Calculated properties

## RbAsF7B [R3, no. 146]
hybrid DFT (HSE06) results
calculated band gap: 8.1 eV

## Sr4As2O [I4/mmm, no. 139]
DFT (r2SCAN) results
volume: 27 Å³ per atom

## VTaHg2S4 [R3m, no. 160]
DFT (PBEsol) results
density: 8.03 g/cm³
states at Fermi level: 0.55 per eV per atom

## BeCu2SiSe4 [I-4, no. 82], temperature: 300
Boltzmann equation in r2SCAN results
mean lattice thermal conductivity in r2SCAN at 300 K: 6.8 W/(m K)

## Li3CuBr3Cl [P3m1]
DFT (r2SCAN) results
volume: 23 Å³ per atom

## La2KCsO4 [Pm, no. 6]
DFT (r2SCAN) results
net magnetic moment: 0.0 μB per atom

## Y2ZrO5 [P-1]
DFT (LDA) results
calculated band gap: 3.7 eV

## Ca2Nb2O7 [Cc]
hybrid DFT (HSE06) results
electronic permittivity: 4.40
lowest optical vibration at Γ: 60 cm⁻¹
highest vibration at Γ, with the longitudinal shift: 904 cm⁻¹
ions' part of the static permittivity: 78.5
mean frequency of the polar vibrations: 112 cm⁻¹

## NaSc(SO4)2 [C2/m]
DFT (r2SCAN) results
electronic permittivity by r2SCAN: 2.61

## Mn2KPSe [I4mm, no. 107]
r2SCAN+rVV10 results
largest atomic moment: 3.85 μB
magnetisation: 0.00 T
lead of parallel spins over the best other order: -503 meV per magnetic atom

## HfLiRbTe3 [Cmcm, no. 63]
DFT (r2SCAN) results
calculated least direct gap: 0.70 eV

## Li3Cs3Sb2 [R-3m, no. 166]
DFT (r2SCAN) results
density: 3.43 g/cm³
energy above competing phases: 33 meV/atom
cohesive energy: 2.11 eV/atom

## IrOsSc2 [Fm-3m, no. 225]
linear response in PBEsol results
electron-phonon coupling λ: 0.17

## BiLaS [P4/nmm, no. 129]
DFT (r2SCAN) results
density: 7.47 g/cm³
cohesive energy: 4.76 eV/atom
states at Fermi level: 0.073 per eV per atom

## SiP3OF2 [P1, no. 1]
r2SCAN+rVV10 results
volume: 19 Å³ per atom

## orthorhombic perovskite TmLaO3
DFT (r2SCAN) results
remark: without LO-TO splitting
highest zone-center phonon frequency: 636 cm⁻¹

## AlMnCo2 [Fm-3m, no. 225]
DFT (r2SCAN) results
largest atomic moment: 2.86 μB
magnetisation: 1.06 T
size of the spin polarisation at Fermi level: 37 %
lead of parallel spins over the best other order: 40 meV per magnetic atom
measured: saturation magnetisation = 0.988 T (bulk)

## NbTh2N3 [Immm, no. 71]
r2SCAN+rVV10, from the optical spectrum results
plasma energy of the free electrons: 4.02 eV

## Th2O2NF [P-4m2, no. 115]
hybrid DFT (HSE06) results
volume: 15 Å³ per atom

## Hg3Ge3Si5O17 [P1, no. 1]
DFT (r2SCAN) results
formation energy: -2.2 eV per atom

## B1 CdSe
r2SCAN+rVV10 results
calculated band gap: 0.0 eV
measured: CdSe (phase not stated): band gap = 1.7 eV (n-type electrode)

## CrB-type AlHf
linear response in PBEsol results
electron-phonon coupling λ: 0.45

## CuLi4SbO5 [C2/m, no. 12]
hybrid DFT (HSE06) results
calculated least direct gap: 4.07 eV

## LiGeBr3 [R3c, no. 161]
r2SCAN+rVV10 results
calculated band gap: 3.0 eV